DFT results

formula & space group & system & functional & remark & result \\
\hline
CaO (calcium oxide) & Pm$\bar{3}$m & n-type conduction & r²SCAN+SOC & - & thermopower at 900 K for a doping level of 1e+18 cm⁻³ -679 μV/K; thermopower at 900 K for a doping level of 1e+19 cm⁻³ -481 μV/K; thermopower at 900 K for a doping level of 1e+20 cm⁻³ -287 μV/K; thermopower at 900 K for a doping level of 1e+21 cm⁻³ -117 μV/K \\
Cs2PbCl6 & Fm-3m & electrons & HSE06+SOC & - & thermopower at 900 K for a doping level of 1e+18 cm⁻³ -546 μV/K; thermopower at 900 K for a doping level of 1e+19 cm⁻³ -349 μV/K; thermopower at 900 K for a doping level of 1e+20 cm⁻³ -166 μV/K \\
Ba$_2$SrO$_3$ & P$\bar{3}$m1 & hole transport & r²SCAN+SOC & - & thermopower at 900 K for a doping level of 1e+18 cm⁻³ 880 μV/K; thermopower at 900 K for a doping level of 1e+19 cm⁻³ 682 μV/K; thermopower at 900 K for a doping level of 1e+20 cm⁻³ 484 μV/K; thermopower at 900 K for a doping level of 1e+21 cm⁻³ 289 μV/K \\
RbAuTe & Pmma & electrons & HSE06+SOC & - & thermopower at 900 K for a doping level of 1e+18 cm⁻³ -538 μV/K; thermopower at 900 K for a doping level of 1e+19 cm⁻³ -341 μV/K; thermopower at 900 K for a doping level of 1e+20 cm⁻³ -157 μV/K \\
BaNpO$_4$(OH)·H$_2$O & P$\bar{1}$ & hole transport & r²SCAN+SOC & The undoped crystal's own electrons and holes change the coefficient by 10 μV/K or more up to 10¹⁸ per cm³ at 900 K, and the second set's often at heavier doping and lower temperature too. Those values hang on the gap, and on giving electrons and holes the same relaxation time. r2SCAN usually makes a gap too narrow. HSE06 gives these bands a gap of 3.18 eV; The holes are so heavy that they may hop rather than move in bands, which the calculation assumes & thermopower at 900 K for a doping level of 1e+18 cm⁻³ 744 μV/K; thermopower at 900 K for a doping level of 1e+19 cm⁻³ 570 μV/K; thermopower at 900 K for a doping level of 1e+20 cm⁻³ 372 μV/K; thermopower at 900 K for a doping level of 1e+21 cm⁻³ 172 μV/K \\
Y$_2$TeS$_2$ & Immm & n-type conduction & r²SCAN+SOC & - & thermopower at 900 K for a doping level of 1e+18 cm⁻³ -707 μV/K; thermopower at 900 K for a doping level of 1e+19 cm⁻³ -509 μV/K; thermopower at 900 K for a doping level of 1e+20 cm⁻³ -315 μV/K; thermopower at 900 K for a doping level of 1e+21 cm⁻³ -144 μV/K \\
Ba$_5$B$_4$O$_{10}$F$_2$ & C2/c & n-type conduction & r²SCAN+SOC & - & thermopower at 900 K for a doping level of 1e+18 cm⁻³ -676 μV/K; thermopower at 900 K for a doping level of 1e+19 cm⁻³ -477 μV/K; thermopower at 900 K for a doping level of 1e+20 cm⁻³ -280 μV/K; thermopower at 900 K for a doping level of 1e+21 cm⁻³ -89 μV/K \\
Sr6BiAl(BO3)6 & R-3 & holes & r²SCAN+SOC & - & thermopower at 900 K for a doping level of 1e+18 cm⁻³ 739 μV/K; thermopower at 900 K for a doping level of 1e+19 cm⁻³ 541 μV/K; thermopower at 900 K for a doping level of 1e+20 cm⁻³ 341 μV/K; thermopower at 900 K for a doping level of 1e+21 cm⁻³ 129 μV/K \\
AgAlSnS$_4$ & Imma & n-type conduction & r²SCAN+SOC & The undoped crystal's own electrons and holes change the coefficient by 10 μV/K or more up to 10¹⁸ per cm³ at 900 K, and the second set's often at heavier doping and lower temperature too. Those values hang on the gap, and on giving electrons and holes the same relaxation time. r2SCAN usually makes a gap too narrow. HSE06 gives these bands a gap of 1.41 eV & thermopower at 900 K for a doping level of 1e+18 cm⁻³ -384 μV/K; thermopower at 900 K for a doping level of 1e+19 cm⁻³ -284 μV/K; thermopower at 900 K for a doping level of 1e+20 cm⁻³ -141 μV/K \\
orthorhombic magnesium germanium nitride & - & hole transport & HSE06+SOC & - & thermopower at 900 K for a doping level of 1e+18 cm⁻³ 754 μV/K; thermopower at 900 K for a doping level of 1e+19 cm⁻³ 556 μV/K; thermopower at 900 K for a doping level of 1e+20 cm⁻³ 361 μV/K; thermopower at 900 K for a doping level of 1e+21 cm⁻³ 187 μV/K \\
CaMgGe & Pnma & hole transport & HSE06+SOC & - & thermopower at 900 K for a doping level of 1e+18 cm⁻³ -20 μV/K; thermopower at 900 K for a doping level of 1e+19 cm⁻³ 62 μV/K; thermopower at 900 K for a doping level of 1e+20 cm⁻³ 182 μV/K; thermopower at 900 K for a doping level of 1e+21 cm⁻³ 94 μV/K \\
Ba2HfZrS6 & Fm-3m & electrons & r²SCAN+SOC & The undoped crystal's own electrons and holes change the coefficient by 10 μV/K or more up to 10¹⁸ per cm³ at 900 K, and the second set's often at heavier doping and lower temperature too. Those values hang on the gap, and on giving electrons and holes the same relaxation time. r2SCAN usually makes a gap too narrow. HSE06 gives these bands a gap of 1.25 eV & thermopower at 900 K for a doping level of 1e+18 cm⁻³ -408 μV/K; thermopower at 900 K for a doping level of 1e+19 cm⁻³ -442 μV/K; thermopower at 900 K for a doping level of 1e+20 cm⁻³ -260 μV/K; thermopower at 900 K for a doping level of 1e+21 cm⁻³ -95 μV/K \\
RhV3O9 & C2/c & holes & r²SCAN+SOC & The undoped crystal's own electrons and holes change the coefficient by 10 μV/K or more up to 10¹⁹ per cm³ at 900 K, and the second set's often at heavier doping and lower temperature too. Those values, of which some even have their sign reversed, hang on the gap, and on giving electrons and holes the same relaxation time. r2SCAN usually makes a gap too narrow. HSE06 gives these bands a gap of 2.19 eV & thermopower at 900 K for a doping level of 1e+18 cm⁻³ -227 μV/K; thermopower at 900 K for a doping level of 1e+19 cm⁻³ 450 μV/K; thermopower at 900 K for a doping level of 1e+20 cm⁻³ 373 μV/K; thermopower at 900 K for a doping level of 1e+21 cm⁻³ 172 μV/K \\
InGa2Sb3 & Cc & holes & HSE06+SOC & - & thermopower at 900 K for a doping level of 1e+18 cm⁻³ 34 μV/K; thermopower at 900 K for a doping level of 1e+19 cm⁻³ 332 μV/K; thermopower at 900 K for a doping level of 1e+20 cm⁻³ 170 μV/K \\
Sc3PbB & Pm-3m & holes & r²SCAN+SOC & The undoped crystal's own electrons and holes change the coefficient by 10 μV/K or more up to 10²¹ per cm³ at 300 K, up to 10²¹ at 600 K and up to 10²¹ at 900 K, and the second set's often at heavier doping and lower temperature too. Those values hang on the overlap, and on giving electrons and holes the same relaxation time. r2SCAN can close a real gap. HSE06 gives these bands no gap & thermopower at 900 K for a doping level of 1e+18 cm⁻³ 36 μV/K; thermopower at 900 K for a doping level of 1e+19 cm⁻³ 37 μV/K; thermopower at 900 K for a doping level of 1e+20 cm⁻³ 41 μV/K; thermopower at 900 K for a doping level of 1e+21 cm⁻³ 63 μV/K \\
In$_2$Se$_3$ (indium(III) selenide) & Cc & hole transport & r²SCAN+SOC & The undoped crystal's own electrons and holes change the coefficient by 10 μV/K or more up to 10¹⁸ per cm³ at 900 K, and the second set's often at heavier doping and lower temperature too. Those values hang on the gap, and on giving electrons and holes the same relaxation time. r2SCAN usually makes a gap too narrow. HSE06 gives these bands a gap of 1.43 eV & thermopower at 900 K for a doping level of 1e+18 cm⁻³ 626 μV/K; thermopower at 900 K for a doping level of 1e+19 cm⁻³ 494 μV/K; thermopower at 900 K for a doping level of 1e+20 cm⁻³ 301 μV/K; thermopower at 900 K for a doping level of 1e+21 cm⁻³ 129 μV/K \\